- ScSb3Se4Te2 (Cm), -2% uniaxial strain along [010]: LDA (remark: doubtful) hole mass (harmonic mean over directions) 0.590 m_e
- C10H8I2N2Pt (C2/c), at 6 GPa: HSE03 (remark: doubtful) hole mass (harmonic mean over directions) 1.713 m_e
- rhombohedral Hf1 Mg1 O6 Sc2 (R3): SCAN (remark: doubtful) hole mass (harmonic mean over directions) 2.675 m_e
- monoclinic Br6 Hg3 Se2 Sn1 (C2/m): r²SCAN hole mass (harmonic mean over directions) 0.892 m_e
- cubic C2 N4 Si1 (Pn3̄m), (001) biaxial strain, ε = +1%: vdW-DF2 (remark: doubtful) hole mass (harmonic mean over directions) 0.921 m_e
- Ca2HgO3 (P-3m1): LDA (remark: doubtful) hole mass (harmonic mean over directions) 0.764 m_e
- orthorhombic C1 Cl1 N1 (Pmmn), at the lattice parameters of CBrN: HSE06+D3 (remark: doubtful) hole mass (harmonic mean over directions) 4.604 m_e
- hexagonal Br1 Cl2 Cs3 (P6̄m2), uniaxial ε_[0001] = +1.6%, ε⊥ = 0: GGA-PBEsol (remark: doubtful) hole mass (harmonic mean over directions) 3.899 m_e
- Ba2CuAg3O4 (C2/m), -1.2% biaxial strain in the (001) plane: GGA-PBEsol hole mass (harmonic mean over directions) 0.682 m_e, energy relative to the unstrained cell 1.677 meV/atom, mean in-plane stress, positive in tension -1.165 GPa
- tetragonal CH₄N₂Se (P4̄2₁m), ε_biax = +3% in the (001) plane, all other strains zero: LDA (remark: doubtful) hole mass (harmonic mean over directions) 2.323 m_e
- WMo3Se8 (P-6m2), -3% biaxial strain in the (0001) plane: r²SCAN hole mass (harmonic mean over directions) 0.720 m_e
- Mg5S2SeTe2 (C2/m): GGA-PBEsol hole mass (harmonic mean over directions) 0.408 m_e
- orthorhombic K1 O3 Ta1 (Cmmm): AM05 hole mass (harmonic mean over directions) 2.027 m_e
- orthorhombic C1 O2 (Pbcn), (100) biaxial strain, ε = -0.75%: rVV10 (remark: doubtful) hole mass (harmonic mean over directions) 2.981 m_e
- triclinic C₁₀H₆F₆N₂O₂ (P1̄): TASK (remark: doubtful) hole mass (harmonic mean over directions) 7.998 m_e
- trigonal Ag3 Al1 Ga2 S6 (P31c): GGA-PBEsol hole mass (harmonic mean over directions) 0.575 m_e
- rhombohedral Ag2 I6 Te1 (R3̄): TASK (remark: doubtful) hole mass (harmonic mean over directions) 0.983 m_e
- monoclinic B2 Ge2 H12 N2 (P2₁/c), 3 GPa: MS-PBEl hole mass (harmonic mean over directions) 1.352 m_e
- monoclinic Br8 C10 N2 (P2₁/c): optPBE-vdW (remark: doubtful) hole mass (harmonic mean over directions) 4.139 m_e
- tetragonal Al2 Mg1 S2 Se2 (P4̄): TASK hole mass (harmonic mean over directions) 1.423 m_e
- rhombohedral Ir1 K1 Se2 (R3̄m): LDA (VWN) hole mass (harmonic mean over directions) 0.828 m_e
- Ca2Ti2SnO8 (C2/m), -3% uniaxial strain along [001]: r²SCAN (remark: doubtful) hole mass (harmonic mean over directions) 2.635 m_e
- W2Mo2SeTe7 (Cm): r²SCAN+rVV10 (remark: doubtful: two programs disagree under rev-vdW-DF2) hole mass (harmonic mean over directions) 1.555 m_e
- rhombohedral Al1 In1 S6 Zn3 (R3), at the lattice parameters of Zn₃InAlSe₆: GGA-PBEsol hole mass (harmonic mean over directions) 0.800 m_e
- MgGeO3 (Pbca): MVS hole mass (harmonic mean over directions) 5.797 m_e
- monoclinic Ca1 Cs2 S4 Zn2 (C2/m): HSE06 (remark: doubtful) hole mass (harmonic mean over directions) 0.842 m_e
- orthorhombic Cu2 Ge1 S4 Zn1 (Ama2): r²SCAN hole mass (harmonic mean over directions) 0.411 m_e, energy relative to the I-42m order 3.766 meV/atom
- triclinic C₁₆H₄F₆N₂S₂ (P1̄): rVV10 (remark: doubtful) hole mass (harmonic mean over directions) 5.980 m_e
- C11H13ClN2O (P-1), +1.5% uniaxial strain along [100]: HSE06+D3 (remark: doubtful) hole mass (harmonic mean over directions) 5.655 m_e
- tetragonal Cd4 Pb1 Se2 Te3 (I4̄m2): r²SCAN hole mass (harmonic mean over directions) 1.011 m_e
- orthorhombic Br1 Cl1 F1 H3 Pb1 (Pnma), 4 GPa: r²SCAN+rVV10 hole mass (harmonic mean over directions) 0.918 m_e
- monoclinic C₇H₅FO₂ (P2₁): LDA (remark: doubtful) hole mass (harmonic mean over directions) 4.615 m_e